compound	space group	system	theory	remark	result
PdNiIn4	Fmmm	Mg substituting for In, 1 in 16	DFT-HSE06	-	density of electronic states g(E) within roughly 0.4 eV on either side of the Fermi level 0.342 states/eV per atom
V2CoAl	I4/mmm	neutral V-on-Al antisite, 32-atom cell, from the pure elements	MACE-MPA-0 (machine-learned potential)	-	defect formation energy 1.09 eV
cubic PtIn2	Fm-3m, cubic	(311)-oriented surface, 7.7 Å film	N12	-	E_vac − E_F 4.01 eV
RuCo2Ni3Al6	P2/m	(100) surface, 18.1 Å film	MS-PBEl	doubtful: it includes the strain energy of another functional's geometry	surface energy σ 2.18 J/m2